The S_F defect in F6NaRb2Ti (Fm-3m, #225) (on 1 of 24 sublattice sites) was studied in r2SCAN+D3(BJ) (remark: doubtful: the cells may differ in a second way, such as a distortion that only some of them made, so their differences needn't come from the stated change), where its electronic density of states near the Fermi level (within about 0.4 eV) equals 0.249 states/eV per atom.
Within PBEsol, the V_N^0 defect (next to 4 In and 2 Sc) in InN3Sc2 (P4/mmm, #123) (relative to the pure elements, supercell of 48 atoms) is found to have a defect formation energy of 1.4 eV.
Within HISS, Mg2PbS3(11-20) surface (P-3m1, #164) (slab thickness = 7.6 Å) is found to have an electron affinity (EA) of 3.0 eV.
Within HSE06, IrY8Zn2(110) surface (C2/m, #12) (slab thickness = 4.8 Å) is found to have an electronic density of states near the Fermi level (within about 0.2 eV) of 0.820 states/eV per atom.
Nb substituting for W in a sheet of WMoSSe3 (1 in 6) was studied in PET-OMat-S (machine-learned potential), where its substitutional energy equals -1.0 eV.
The V_Cd^0 defect (next to 2 S and 2 Se) in Cd2S3Se3Zn4 (Pmm2, #25) (relative to the pure elements, supercell of 24 atoms) was studied in optB86b-vdW (remark: doubtful: it includes the strain energy of another functional's geometry), where its defect formation energy equals 3.2 eV.
Within r2SCAN+rVV10, Fe4Pt3Pd2 (C2/m) is found to have a V/N of 14 A^3/atom.
BaP2SrZn(100) surface (Cmc2_1, #36) (slab thickness = 8.5 Å) was studied in r²SCAN, where its surface energy equals 0.8 J/m².
Cd4FeOTe4 (I-4) was studied in SCAN+rVV10 (remark: doubtful: the run may have ended in a false, metastable or unconverged electronic or spin state), where its electronic density of states near the Fermi level (within about 0.4 eV) equals 0.279 states/eV per atom and its spin polarization around the Fermi energy equals -92.20 %.
The C_i^0 defect in PdSb5Ti10 (C2, #5) (relative to the pure elements, supercell of 32 atoms) was studied in OFR2 (remark: doubtful: it includes the strain energy of another functional's geometry), where its defect formation energy equals 0.8 eV.
Cu substituting for Pd (next to 6 Ca and 3 Sn) in CaPdSn (P31m) (1 in 9) was studied in r²SCAN, where its length of lattice vector a equals 7.403 Å, its lattice constant c equals 4.227 Å, its ⟨d⟩ from the doped site to its 9 NNs equals 2.994 Å and its ΔV/V (per-atom volumes) equals -0.183 %.
L12 Rh3Ta was studied in TPSS, where its electronic density of states near the Fermi level (within about 0.4 eV) equals 0.606 states/eV per atom.